Relaxed structures from a DFT study of the reaction Al-N + H2 → Al-H + H-N of one molecule with one Al-N bond in amorphous Al3O3N

They can include metastable forms, forms that only their symmetry keeps from distorting, and reference structures, such as a clean host or a free molecule. Many lattices were held, and may come from another functional. Learned potentials proposed many of the starting structures, and made any amorphous part.

A cell of the film with the gas or its products, at a minimum along the reaction's path (48 Al, 2 H, 16 N and 48 O atoms), relaxed in r2SCAN+rVV10:
114
Lattice="10.8523 -0.1464 0.0521 -0.1467 10.4098 0.0056 0.0527 0.005 10.5906" pbc="T T T"
Al 7.646 1.567 0.038
Al 4.688 2.782 0.025
O 4.053 1.132 0.25
N 0.283 4.333 0.182
Al 2.413 0.411 0.411
O 9.156 2.354 0.437
O 5.585 9.646 0.633
N 0.839 1.234 0.812
Al 1.996 4.575 0.823
N 4.794 6.674 0.904
Al 3.138 7.551 0.879
Al 10.06 10.26 1.04
Al 0.615 7.207 1.192
N 9.83 6.188 1.342
O 7.696 8.126 1.363
O 5.079 3.472 1.615
N 2.931 9.392 1.626
O 7.104 1.726 1.748
N 2.06 6.254 1.837
Al 6.162 7.417 1.891
N -0.064 8.837 1.931
Al 10.194 4.464 2.13
Al 4.903 5.206 2.055
Al 8.808 2.187 2.226
Al 9.192 7.659 2.199
Al 4.689 9.901 2.214
O 2.145 3.607 2.3
O 9.207 0.362 2.414
Al 1.137 2.19 2.433
O 8.447 3.967 2.382
O 6.51 5.853 2.594
Al 5.86 2.347 2.82
O 10.416 2.684 2.754
Al 1.478 9.495 2.896
O 5.525 8.546 3.119
O 1.535 0.841 3.427
O 5.199 0.784 3.404
O 3.901 5.191 3.51
Al 2.041 5.331 3.535
Al 7.464 4.771 3.57
O 0.237 4.982 3.643
O 8.567 8.098 3.828
Al 8.669 9.865 3.869
N 6.182 3.54 4.23
O 7.676 0.571 4.601
O 8.779 5.391 4.6
N 1.574 9.115 4.675
Al 4.493 4.127 4.785
Al 5.628 7.996 4.803
O 8.678 2.917 4.998
Al 10.054 4.102 5.002
Al 0.882 0.491 5.059
O 3.358 2.902 5.106
O 6.683 6.667 5.121
O 9.892 10.231 5.053
Al 5.918 0.453 5.221
Al 8.551 6.985 5.285
O 4.005 7.832 5.342
N 1.929 6.007 5.398
Al 9.185 1.313 5.541
O 0.125 2.196 5.488
Al 1.043 7.66 5.663
Al 7.12 3.15 5.823
Al 3.047 9.271 5.796
O 4.166 0.35 5.901
O 6.178 9.236 5.913
O 10.161 7.505 6.043
O 4.727 5.162 6.182
Al 3.515 6.465 6.42
O 6.322 1.709 6.462
Al 3.157 1.883 6.464
O 1.801 0.68 6.656
Al 6.32 5.888 6.736
N 10.401 4.35 6.871
Al 1.344 5.005 6.857
O 8.13 6.736 7.081
Al 0.022 2.668 7.246
N 7.267 4.341 7.172
N 2.111 8.354 7.216
O 9.094 1.497 7.273
O 1.857 3.31 7.383
O 5.391 7.188 7.59
Al 8.957 5.199 7.707
Al 9.489 7.943 7.698
Al 6.438 8.762 7.707
O 8.186 9.239 7.722
O 4.123 2.446 7.939
N 2.696 5.723 8.045
Al 1.428 9.914 7.975
Al 5.67 1.551 8.081
O 10.566 9.41 8.127
Al 9.373 0.188 8.437
Al 3.214 3.983 8.454
O 5.443 10.212 8.466
O 0.048 1.784 8.796
O 10.012 6.564 8.779
Al 2.42 7.388 8.758
Al 6.911 4.076 8.971
O 5.528 5.07 9.321
O 2.511 10.214 9.349
O 8.53 4.645 9.431
O 6.7 7.975 9.436
N 6.368 2.392 9.599
Al 5.326 6.813 9.558
O 3.923 8.06 9.613
Al 4.354 9.849 9.833
H 10.744 9.347 9.932
N 8.705 -0.025 10.234
O 3.239 3.78 10.238
Al 9.897 5.466 10.214
O 1.606 7.526 10.305
Al 10.859 2.413 10.409
H 0.264 9.199 10.469
Al 7.281 9.128 10.584

A cell of the film with the gas or its products, at a minimum along the reaction's path (48 Al, 2 H, 16 N and 48 O atoms), relaxed in r2SCAN+rVV10:
114
Lattice="10.8523 -0.1464 0.0521 -0.1467 10.4098 0.0056 0.0527 0.005 10.5906" pbc="T T T"
Al 4.64 2.756 0.051
N 0.258 4.277 0.231
O 4.11 1.094 0.3
O 9.208 2.163 0.36
Al 2.494 0.37 0.488
O 5.534 9.562 0.621
Al 2.001 4.55 0.819
N 0.98 1.242 0.892
N 4.851 6.615 0.852
Al 3.179 7.518 0.871
Al 0.661 7.191 1.222
O 7.732 8.15 1.3
Al 10.466 10.135 1.34
N 9.859 6.188 1.357
O 5.099 3.443 1.625
O 7.132 1.693 1.714
N 2.994 9.339 1.676
N 2.114 6.216 1.818
Al 6.221 7.37 1.859
Al 8.873 2.09 2.146
Al 10.236 4.424 2.133
Al 4.934 5.18 2.051
Al 9.237 7.681 2.188
N 0.109 8.722 2.154
Al 4.73 9.855 2.222
O 2.203 3.619 2.323
O 8.494 3.886 2.312
O 9.254 0.254 2.353
Al 1.226 2.198 2.503
O 6.569 5.806 2.566
O 10.451 2.608 2.739
Al 5.901 2.312 2.812
Al 1.641 9.419 3.012
O 5.553 8.482 3.089
O 5.244 0.745 3.406
O 1.62 0.808 3.446
Al 7.538 4.704 3.522
O 3.957 5.213 3.521
Al 2.086 5.324 3.537
O 0.288 4.93 3.641
O 8.568 8.098 3.812
Al 8.69 9.858 3.88
N 6.225 3.511 4.215
O 8.826 5.386 4.55
O 7.723 0.606 4.576
Al 4.532 4.106 4.767
Al 5.62 7.987 4.784
N 1.648 9.152 4.779
O 3.407 2.868 5.05
O 8.719 2.954 5.003
Al 10.121 4.101 5.031
O 9.948 10.261 5.017
Al 0.948 0.493 5.074
O 6.7 6.676 5.108
Al 5.925 0.473 5.22
Al 8.58 6.967 5.265
O 0.195 2.25 5.43
N 1.957 6.031 5.409
O 4.008 7.866 5.386
Al 9.274 1.363 5.484
Al 1.082 7.693 5.721
Al 7.154 3.127 5.814
Al 3.077 9.315 5.928
O 6.158 9.253 5.862
O 4.182 0.404 5.97
O 10.189 7.496 6.037
O 4.744 5.126 6.186
Al 3.56 6.462 6.421
O 6.405 1.677 6.485
Al 3.137 1.977 6.499
O 1.772 0.75 6.713
Al 6.359 5.872 6.697
N 10.454 4.325 6.904
Al 1.393 5.025 6.887
O 8.171 6.649 7.055
O 9.231 1.483 7.228
Al 0.175 2.641 7.236
N 7.276 4.312 7.164
O 1.991 3.37 7.321
N 2.049 8.452 7.294
O 5.386 7.175 7.527
O 8.163 9.115 7.523
Al 6.404 8.742 7.645
Al 8.977 5.137 7.726
Al 9.516 7.864 7.7
O 4.179 2.493 7.924
Al 5.663 1.542 8.069
N 2.721 5.798 8.053
Al 1.323 10.023 8.088
Al 9.212 0.068 8.234
O 10.482 9.376 8.234
O 5.432 10.191 8.447
Al 3.481 4.145 8.459
O 0.287 1.787 8.787
O 10.019 6.484 8.784
Al 2.377 7.444 8.773
Al 6.827 4.102 8.928
O 5.316 5.026 9.102
O 6.691 7.901 9.368
O 2.523 10.222 9.407
O 8.434 4.662 9.478
Al 5.274 6.791 9.491
N 6.28 2.466 9.593
O 3.923 8.049 9.603
N 8.187 0.098 9.826
Al 4.34 9.83 9.808
O 3.245 3.784 10.237
Al 9.871 5.431 10.248
O 1.611 7.574 10.339
H 9.064 -0.058 10.376
Al 0.09 2.473 10.363
Al 7.157 9.084 10.526
Al 7.614 1.687 10.562
H 10.048 9.484 10.574

A cell of the film after the reaction (48 Al, 2 H, 16 N and 48 O atoms), relaxed in r2SCAN+rVV10:
114
Lattice="10.8523 -0.1464 0.0521 -0.1467 10.4098 0.0056 0.0527 0.005 10.5906" pbc="T T T"
Al 4.645 2.787 0.059
N 0.276 4.252 0.21
O 4.107 1.116 0.304
O 9.196 2.152 0.407
Al 2.497 0.354 0.466
O 5.607 9.606 0.641
Al 2.005 4.541 0.823
N 0.946 1.19 0.851
N 4.869 6.681 0.903
Al 3.2 7.531 0.879
Al 0.678 7.185 1.188
Al 10.363 10.109 1.242
N 9.884 6.168 1.343
O 7.767 8.157 1.362
O 5.088 3.483 1.629
O 7.111 1.734 1.729
N 3.012 9.348 1.668
N 2.12 6.206 1.806
Al 6.239 7.415 1.893
Al 10.238 4.409 2.12
Al 4.948 5.223 2.062
N 0.109 8.733 2.083
Al 8.853 2.084 2.184
Al 9.27 7.65 2.203
Al 4.754 9.882 2.222
O 9.222 0.246 2.346
O 2.197 3.585 2.306
O 8.498 3.896 2.329
Al 1.21 2.163 2.471
O 6.581 5.838 2.587
O 10.45 2.594 2.734
Al 5.877 2.349 2.821
Al 1.626 9.429 2.977
O 5.593 8.536 3.126
O 1.627 0.804 3.443
O 5.236 0.779 3.409
Al 7.538 4.724 3.533
O 3.949 5.209 3.52
Al 2.086 5.306 3.526
O 0.287 4.919 3.624
O 8.612 8.076 3.827
Al 8.681 9.836 3.865
N 6.222 3.535 4.224
O 7.72 0.596 4.561
O 8.833 5.389 4.561
N 1.647 9.125 4.748
Al 4.537 4.134 4.788
Al 5.662 7.996 4.81
O 8.716 2.937 4.973
Al 10.102 4.098 5.004
O 9.944 10.239 4.992
Al 0.937 0.472 5.066
O 3.38 2.922 5.094
O 6.731 6.684 5.134
Al 5.94 0.476 5.212
Al 8.599 6.968 5.293
O 0.193 2.214 5.434
N 1.949 6.005 5.391
O 4.04 7.836 5.364
Al 9.257 1.334 5.463
Al 1.09 7.668 5.697
Al 7.164 3.147 5.817
O 4.179 0.385 5.913
Al 3.104 9.278 5.869
O 6.2 9.267 5.885
O 10.212 7.493 6.06
O 4.763 5.171 6.187
Al 3.533 6.453 6.41
O 6.368 1.711 6.468
Al 3.134 1.908 6.455
O 1.787 0.693 6.706
Al 6.36 5.899 6.738
N 10.422 4.324 6.869
Al 1.352 5.006 6.857
O 8.185 6.692 7.088
O 9.203 1.483 7.19
Al 0.061 2.631 7.225
N 7.29 4.334 7.164
N 2.139 8.373 7.257
O 1.87 3.315 7.378
O 5.456 7.23 7.572
O 8.265 9.193 7.598
Al 8.986 5.16 7.721
Al 9.55 7.901 7.729
Al 6.501 8.764 7.662
O 4.108 2.473 7.903
N 2.704 5.731 8.034
Al 1.429 9.919 8.049
Al 5.631 1.599 8.057
O 10.592 9.354 8.268
Al 9.416 0.18 8.371
Al 3.243 4.008 8.443
O 5.416 10.236 8.413
O 0.073 1.729 8.792
O 10.05 6.48 8.781
Al 2.45 7.389 8.771
Al 6.863 4.14 8.943
H 7.249 0.197 9.03
O 5.493 5.152 9.229
O 6.769 8.018 9.423
O 2.568 10.214 9.386
O 8.507 4.612 9.461
Al 5.383 6.871 9.545
N 6.249 2.516 9.585
O 3.966 8.057 9.612
N 8.033 0.248 9.686
Al 4.401 9.839 9.824
O 3.235 3.777 10.225
Al 9.906 5.418 10.232
O 1.649 7.561 10.315
Al 0.051 2.457 10.375
Al 7.597 1.772 10.584
Al 7.324 9.168 10.603
H 9.719 9.428 10.572

A cell of the film with the gas or its products, at a minimum along the reaction's path (48 Al, 2 H, 16 N and 48 O atoms), relaxed in r2SCAN+rVV10:
114
Lattice="10.8523 -0.1464 0.0521 -0.1467 10.4098 0.0056 0.0527 0.005 10.5906" pbc="T T T"
Al 4.635 2.732 0.061
H 10.294 9.204 0.13
N 0.282 4.361 0.236
O 4.047 1.088 0.295
Al 2.39 0.362 0.453
O 9.284 2.137 0.451
Al 9.932 0.237 0.632
O 5.569 9.607 0.63
N 0.866 1.269 0.797
Al 2.038 4.526 0.841
N 4.85 6.626 0.853
Al 3.176 7.52 0.878
Al 0.686 7.051 1.256
O 7.739 8.138 1.323
H 0.051 9.096 1.329
N 9.83 6.168 1.364
O 5.076 3.45 1.629
O 7.123 1.743 1.729
N 2.971 9.347 1.655
N 2.171 6.163 1.835
Al 6.214 7.387 1.855
Al 4.917 5.192 2.056
Al 10.22 4.43 2.153
Al 9.232 7.662 2.202
N 0.155 8.574 2.234
Al 4.716 9.87 2.215
O 9.217 0.253 2.284
Al 8.824 2.126 2.262
O 2.166 3.558 2.317
O 8.474 3.914 2.331
Al 1.147 2.147 2.436
O 6.549 5.821 2.571
Al 5.871 2.332 2.826
O 10.418 2.627 2.805
Al 1.625 9.45 3.001
O 5.54 8.494 3.091
O 1.619 0.816 3.415
O 5.238 0.754 3.41
Al 7.517 4.739 3.544
O 3.955 5.187 3.537
O 0.289 4.952 3.642
Al 2.095 5.292 3.558
O 8.578 8.101 3.82
Al 8.724 9.866 3.818
N 6.227 3.521 4.23
O 7.736 0.592 4.547
O 8.83 5.38 4.566
Al 4.539 4.108 4.797
Al 5.642 7.993 4.785
N 1.66 9.164 4.772
O 8.717 2.932 5.008
Al 10.13 4.073 5.024
O 9.966 10.271 4.971
Al 0.961 0.516 5.056
O 3.419 2.867 5.073
O 6.706 6.668 5.106
Al 5.938 0.468 5.22
Al 8.594 6.972 5.27
O 0.189 2.258 5.432
N 1.962 6.026 5.414
O 4.03 7.86 5.386
Al 9.258 1.33 5.498
Al 1.088 7.694 5.707
Al 7.161 3.133 5.824
Al 3.097 9.308 5.91
O 6.182 9.252 5.878
O 4.193 0.4 5.981
O 10.195 7.514 6.046
O 4.746 5.139 6.21
Al 3.552 6.475 6.43
O 6.419 1.674 6.484
Al 3.138 1.981 6.521
O 1.769 0.753 6.716
Al 6.364 5.887 6.709
N 10.454 4.334 6.899
Al 1.401 5.019 6.896
O 8.172 6.671 7.057
O 9.218 1.45 7.235
Al 0.157 2.653 7.221
N 7.28 4.322 7.174
O 1.989 3.362 7.332
N 2.079 8.419 7.278
O 5.409 7.188 7.555
O 8.171 9.148 7.605
Al 8.98 5.15 7.722
Al 9.516 7.892 7.71
Al 6.416 8.759 7.678
O 4.202 2.506 7.931
Al 1.356 9.974 8.044
Al 5.679 1.539 8.072
N 2.727 5.796 8.062
O 10.516 9.386 8.233
Al 9.248 0.088 8.333
Al 3.525 4.167 8.47
O 5.435 10.201 8.47
O 0.206 1.86 8.792
O 10.005 6.5 8.786
Al 2.385 7.437 8.793
Al 6.833 4.095 8.939
O 5.325 5.031 9.112
O 6.698 7.938 9.409
O 2.504 10.205 9.385
O 8.449 4.643 9.484
Al 5.29 6.813 9.505
N 6.304 2.448 9.611
O 3.922 8.063 9.617
Al 4.337 9.85 9.841
N 8.422 0.092 10.014
O 3.255 3.778 10.235
Al 9.853 5.464 10.247
Al 0.155 2.622 10.327
O 1.612 7.524 10.369
Al 7.235 9.127 10.549
Al 7.642 1.658 10.587

A cell of the film after the reaction (48 Al, 2 H, 16 N and 48 O atoms), relaxed in r2SCAN+rVV10:
114
Lattice="10.8523 -0.1464 0.0521 -0.1467 10.4098 0.0056 0.0527 0.005 10.5906" pbc="T T T"
Al 4.633 2.746 0.055
N 0.264 4.329 0.237
O 4.024 1.113 0.306
Al 2.388 0.348 0.462
O 9.25 2.151 0.469
H 9.963 8.874 0.605
O 5.564 9.657 0.616
Al 9.918 0.104 0.733
N 0.795 1.153 0.794
Al 2.025 4.505 0.823
N 4.846 6.637 0.855
Al 3.182 7.531 0.88
N 9.84 6.214 1.319
Al 0.693 7.085 1.261
O 7.665 8.132 1.307
O 5.072 3.456 1.625
O 7.114 1.744 1.748
N 2.984 9.357 1.662
N 2.175 6.144 1.802
Al 6.2 7.369 1.885
Al 4.886 5.192 2.048
Al 9.272 7.822 2.026
Al 10.214 4.468 2.133
O 2.18 3.485 2.243
Al 4.729 9.889 2.214
O 9.196 0.267 2.349
Al 8.815 2.149 2.266
O 8.474 3.942 2.33
Al 1.117 2.128 2.411
N 0.232 8.399 2.53
O 6.508 5.806 2.592
Al 5.86 2.344 2.83
O 10.414 2.644 2.8
Al 1.674 9.485 3.023
O 5.527 8.505 3.095
O 1.613 0.833 3.418
O 5.239 0.762 3.425
H 0.208 7.877 3.418
Al 7.516 4.755 3.546
O 3.929 5.181 3.536
O 0.309 4.957 3.627
Al 2.091 5.35 3.565
O 8.588 8.107 3.756
Al 8.716 9.858 3.869
N 6.223 3.528 4.234
O 7.735 0.586 4.593
O 8.841 5.376 4.57
Al 4.534 4.113 4.798
Al 5.646 8.009 4.787
N 1.699 9.213 4.806
O 10.12 -0.133 5.001
O 8.717 2.929 5.003
Al 10.143 4.058 5.009
Al 0.968 0.541 5.068
O 3.415 2.873 5.082
O 6.718 6.686 5.096
Al 5.947 0.484 5.234
Al 8.613 6.989 5.227
O 0.188 2.279 5.431
N 1.967 6.071 5.422
O 4.036 7.878 5.397
Al 9.254 1.335 5.52
Al 7.163 3.148 5.821
Al 1.116 7.744 5.75
Al 3.126 9.331 5.94
O 6.181 9.262 5.888
O 4.204 0.426 6.015
O 10.21 7.559 6.033
O 4.751 5.15 6.204
Al 3.575 6.493 6.448
O 6.425 1.695 6.493
Al 3.148 1.993 6.532
O 1.755 0.796 6.739
Al 6.376 5.899 6.699
N 10.463 4.344 6.886
Al 1.398 5.053 6.893
O 8.188 6.693 7.035
Al 0.176 2.669 7.226
N 7.287 4.338 7.168
O 9.229 1.46 7.256
O 2.003 3.398 7.338
N 2.084 8.459 7.302
O 5.404 7.193 7.544
O 8.186 9.173 7.614
Al 8.989 5.163 7.703
Al 9.52 7.904 7.708
Al 6.427 8.766 7.676
O 4.204 2.516 7.942
Al 5.683 1.552 8.076
N 2.726 5.825 8.072
Al 1.354 10.012 8.065
O 10.526 9.384 8.33
Al 9.267 0.103 8.363
Al 3.497 4.17 8.459
O 5.449 10.213 8.473
O 0.227 1.865 8.792
O 10.029 6.503 8.76
Al 2.382 7.466 8.81
Al 6.85 4.1 8.94
O 5.349 5.041 9.124
O 6.693 7.948 9.387
O 2.519 10.228 9.387
O 8.468 4.653 9.462
Al 5.291 6.817 9.508
N 6.318 2.444 9.615
O 3.928 8.078 9.621
Al 4.339 9.872 9.836
N 8.47 0.063 10.059
O 3.256 3.789 10.217
Al 9.872 5.468 10.227
Al 0.098 2.576 10.345
O 1.607 7.604 10.388
Al 7.21 9.126 10.542
Al 7.644 1.639 10.607

A cell of the film with the gas or its products, at a minimum along the reaction's path (48 Al, 2 H, 16 N and 48 O atoms), relaxed in r2SCAN+rVV10:
114
Lattice="10.8523 -0.1464 0.0521 -0.1467 10.4098 0.0056 0.0527 0.005 10.5906" pbc="T T T"
Al 7.614 1.542 0.08
Al 4.62 2.716 0.105
N 0.252 4.3 0.218
O 4.027 1.071 0.35
Al 2.385 0.339 0.438
O 9.14 2.321 0.436
O 5.594 9.609 0.651
N 0.82 1.184 0.82
Al 1.975 4.554 0.825
N 4.797 6.598 0.884
Al 3.132 7.502 0.876
Al 0.595 7.207 1.131
Al 10.026 10.257 1.068
N 9.826 6.164 1.372
O 7.684 8.084 1.4
N 2.937 9.327 1.637
O 5.051 3.428 1.671
O 7.1 1.707 1.791
N 2.031 6.239 1.831
N -0.073 8.842 1.842
Al 6.145 7.37 1.895
Al 4.89 5.161 2.084
Al 8.805 2.175 2.238
Al 10.205 4.445 2.167
Al 9.198 7.643 2.205
Al 4.685 9.87 2.229
O 2.143 3.583 2.297
O 9.188 0.348 2.446
Al 1.143 2.163 2.432
O 8.454 3.949 2.406
O 6.495 5.817 2.619
O 10.418 2.651 2.751
Al 5.854 2.315 2.863
Al 1.481 9.455 2.885
O 5.517 8.5 3.129
O 5.21 0.738 3.441
O 1.585 0.809 3.4
O 3.884 5.177 3.535
Al 2.028 5.327 3.547
Al 7.482 4.76 3.6
O 0.245 4.944 3.671
O 8.624 8.065 3.858
Al 8.677 9.836 3.895
N 6.186 3.529 4.246
O 8.807 5.345 4.647
O 7.695 0.53 4.655
N 1.588 9.095 4.674
Al 4.487 4.097 4.798
Al 5.647 7.968 4.819
Al 0.934 0.5 5.036
O 8.677 2.888 5.039
O 9.955 10.233 5.008
O 3.388 2.844 5.106
Al 10.109 4.019 5.05
O 6.712 6.644 5.137
Al 5.9 0.426 5.255
Al 8.594 6.946 5.327
O 0.179 2.264 5.4
N 1.919 5.99 5.424
O 4.021 7.803 5.359
Al 9.245 1.298 5.504
Al 1.05 7.654 5.694
Al 7.107 3.123 5.827
Al 3.061 9.242 5.807
O 6.181 9.211 5.942
O 4.135 0.334 5.955
O 10.179 7.505 6.113
O 4.732 5.13 6.202
Al 3.511 6.434 6.41
O 6.302 1.694 6.471
Al 3.124 1.928 6.536
O 1.713 0.722 6.709
Al 6.346 5.853 6.744
N 10.426 4.281 6.934
Al 1.367 4.971 6.913
O 8.15 6.665 7.112
O 9.344 1.355 7.228
Al 0.147 2.583 7.238
N 7.258 4.28 7.208
N 2.105 8.38 7.22
O 1.95 3.305 7.378
O 5.43 7.162 7.598
Al 6.467 8.722 7.731
Al 8.956 5.12 7.751
Al 9.524 7.866 7.794
O 8.24 9.169 7.771
H 7.742 1.179 7.967
O 4.166 2.451 7.97
Al 1.415 9.912 8.03
Al 5.671 1.518 8.12
N 2.717 5.748 8.052
O 10.617 9.277 8.405
Al 9.474 0.104 8.517
H 7.431 0.726 8.485
Al 3.473 4.108 8.498
O 5.418 10.162 8.49
Al 2.42 7.405 8.749
O 0.124 1.751 8.835
O 10.009 6.454 8.823
Al 6.82 4.044 8.994
O 5.321 4.994 9.158
O 2.538 10.199 9.37
O 8.412 4.65 9.499
Al 5.294 6.779 9.53
O 6.705 7.915 9.468
O 3.929 8.032 9.621
N 6.29 2.389 9.692
Al 4.347 9.812 9.866
N 8.721 -0.07 10.291
O 3.233 3.766 10.267
Al 9.837 5.4 10.269
O 1.61 7.533 10.287
Al 10.861 2.384 10.431
Al 7.291 9.076 10.613

A cell of the film with the gas or its products, at a minimum along the reaction's path (48 Al, 2 H, 16 N and 48 O atoms), relaxed in r2SCAN+rVV10:
114
Lattice="10.8523 -0.1464 0.0521 -0.1467 10.4098 0.0056 0.0527 0.005 10.5906" pbc="T T T"
Al 7.295 1.79 0.037
Al 4.516 2.756 0.116
N 0.175 4.223 0.182
O 4.049 1.079 0.342
O 9.011 2.113 0.286
Al 2.427 0.311 0.427
O 5.569 9.534 0.676
N 0.87 1.154 0.805
Al 1.924 4.523 0.777
N 4.806 6.628 0.841
Al 3.134 7.502 0.857
Al 0.606 7.156 1.147
Al 10.266 10.081 1.163
N 9.82 6.132 1.35
O 7.715 8.123 1.355
N 2.94 9.316 1.646
O 5.022 3.464 1.655
O 7.013 1.721 1.771
N 2.039 6.181 1.781
Al 6.158 7.441 1.821
N 0.014 8.723 1.982
Al 10.171 4.383 2.118
Al 4.89 5.216 2.052
Al 8.766 2.065 2.155
O 2.135 3.548 2.245
Al 9.191 7.615 2.194
Al 4.688 9.865 2.226
O 9.185 0.256 2.349
O 8.419 3.87 2.319
Al 1.141 2.133 2.415
O 6.517 5.852 2.548
O 10.38 2.576 2.618
Al 5.779 2.343 2.876
Al 1.532 9.416 2.929
O 5.54 8.521 3.11
O 1.523 0.784 3.41
O 5.165 0.757 3.423
Al 7.468 4.743 3.508
O 3.882 5.22 3.499
Al 2.02 5.283 3.512
O 0.232 4.846 3.627
O 8.581 8.071 3.822
Al 8.634 9.837 3.856
N 6.164 3.566 4.233
O 8.783 5.363 4.543
O 7.661 0.589 4.551
N 1.581 9.101 4.7
Al 4.478 4.176 4.79
Al 5.652 8.012 4.795
Al 0.861 0.454 5.047
O 3.371 2.911 5.024
O 8.657 2.907 5.033
Al 10.045 4.064 5.032
O 9.865 10.199 5.031
O 6.692 6.67 5.096
Al 5.901 0.469 5.237
Al 8.568 6.951 5.267
O 4.02 7.86 5.31
O 0.09 2.172 5.423
N 1.891 5.984 5.375
Al 9.163 1.286 5.539
Al 1.046 7.647 5.666
Al 7.097 3.169 5.816
Al 3.072 9.31 5.791
O 4.172 0.394 5.926
O 6.218 9.258 5.901
O 10.171 7.457 6.039
O 4.687 5.219 6.199
Al 3.436 6.528 6.381
O 6.365 1.71 6.482
Al 3.031 2.031 6.468
O 1.795 0.659 6.636
Al 6.312 5.944 6.705
N 10.37 4.316 6.895
Al 1.351 4.935 6.863
O 8.139 6.722 7.062
Al 0.039 2.614 7.215
O 1.799 3.241 7.225
N 7.218 4.37 7.157
N 2.195 8.324 7.188
O 9.174 1.401 7.284
O 5.459 7.268 7.583
Al 8.927 5.176 7.718
Al 9.52 7.886 7.713
Al 6.484 8.831 7.707
O 4.122 2.6 7.844
O 8.254 9.231 7.764
Al 5.568 1.59 8.045
N 2.664 5.734 8.014
Al 1.502 9.885 7.966
O 10.695 9.256 8.098
Al 9.601 0.081 8.431
O 5.384 10.248 8.429
Al 3.663 4.28 8.503
Al 2.407 7.382 8.746
O 0.103 1.688 8.778
O 9.974 6.47 8.789
Al 6.764 4.159 8.913
O 5.284 5.134 9.074
O 2.566 10.205 9.348
O 8.361 4.675 9.477
Al 5.328 6.907 9.503
O 6.716 8.056 9.454
N 6.107 2.58 9.589
O 3.908 8.053 9.599
Al 4.403 9.814 9.845
H 7.265 0.379 9.885
O 3.219 3.827 10.216
Al 9.811 5.404 10.234
O 1.588 7.542 10.282
N 9.193 9.894 10.28
Al 10.816 2.29 10.398
H 9.072 0.443 10.532
Al 7.418 9.21 10.577

A cell of the film after the reaction (48 Al, 2 H, 16 N and 48 O atoms), relaxed in r2SCAN+rVV10:
114
Lattice="10.8523 -0.1464 0.0521 -0.1467 10.4098 0.0056 0.0527 0.005 10.5906" pbc="T T T"
Al 4.559 2.801 0.046
N 0.178 4.224 0.19
O 4.045 1.123 0.295
O 9.061 2.003 0.303
Al 2.431 0.348 0.423
O 5.583 9.605 0.674
N 0.873 1.177 0.825
Al 1.919 4.535 0.794
N 4.787 6.699 0.909
Al 3.128 7.54 0.869
Al 0.603 7.191 1.152
Al 10.209 10.16 1.165
N 9.821 6.156 1.338
O 7.698 8.135 1.383
O 5.012 3.495 1.614
O 7.013 1.735 1.74
N 2.94 9.357 1.651
N 2.029 6.202 1.78
Al 6.158 7.453 1.873
Al 4.884 5.24 2.047
N -0.001 8.77 1.972
Al 8.762 2.07 2.147
Al 10.165 4.401 2.112
Al 9.192 7.638 2.195
Al 4.695 9.885 2.227
O 2.122 3.576 2.273
O 8.415 3.878 2.291
O 9.147 0.266 2.372
Al 1.133 2.155 2.432
O 10.368 2.589 2.649
O 6.513 5.856 2.563
Al 5.773 2.363 2.828
Al 1.516 9.453 2.921
O 5.552 8.56 3.141
O 1.52 0.813 3.436
O 5.168 0.787 3.41
Al 7.46 4.731 3.493
O 3.873 5.211 3.493
Al 2.015 5.292 3.503
O 0.219 4.87 3.626
O 8.581 8.068 3.831
Al 8.63 9.833 3.877
N 6.155 3.559 4.212
O 8.767 5.348 4.536
O 7.658 0.574 4.581
N 1.573 9.109 4.694
Al 4.474 4.175 4.784
Al 5.648 8.007 4.816
O 8.648 2.893 5.03
Al 10.029 4.056 5.012
O 9.862 10.212 5.045
Al 0.855 0.461 5.063
O 3.346 2.929 5.067
O 6.687 6.67 5.12
Al 5.907 0.466 5.214
Al 8.549 6.934 5.263
O 4.012 7.828 5.3
N 1.892 5.994 5.363
O 0.098 2.182 5.467
Al 9.148 1.283 5.568
Al 1.041 7.651 5.652
Al 7.083 3.178 5.809
Al 3.071 9.266 5.773
O 4.154 0.364 5.868
O 6.192 9.262 5.917
O 10.167 7.445 6.018
O 4.694 5.213 6.182
Al 3.122 1.887 6.406
Al 3.452 6.501 6.403
O 6.315 1.725 6.459
O 1.794 0.668 6.646
Al 6.291 5.932 6.741
Al 1.295 5.001 6.83
N 10.36 4.32 6.873
O 8.14 6.724 7.067
Al 0.013 2.63 7.239
N 7.222 4.365 7.158
N 2.196 8.314 7.189
O 9.15 1.424 7.315
O 1.808 3.303 7.338
O 5.432 7.266 7.593
Al 8.924 5.174 7.712
Al 9.507 7.901 7.672
Al 6.469 8.826 7.721
O 8.243 9.246 7.752
O 4.058 2.46 7.874
N 2.638 5.709 8.021
O 10.68 9.288 8.049
Al 1.502 9.875 7.965
Al 5.595 1.584 8.056
Al 3.156 3.976 8.409
O 5.381 10.248 8.425
Al 9.576 0.102 8.467
O 0.109 1.695 8.784
O 9.978 6.505 8.784
Al 2.426 7.37 8.756
Al 6.808 4.159 8.94
O 5.477 5.191 9.272
O 8.458 4.605 9.445
O 2.546 10.201 9.354
O 6.712 8.088 9.463
N 6.168 2.541 9.567
Al 5.353 6.909 9.56
O 3.912 8.061 9.617
H 7.409 0.333 9.829
Al 4.399 9.834 9.847
H 9.724 8.777 10.038
O 3.153 3.775 10.195
Al 9.838 5.415 10.221
O 1.578 7.561 10.277
N 9.269 9.675 10.26
Al 10.816 2.287 10.411
Al 7.409 1.732 10.6
Al 7.421 9.219 10.598
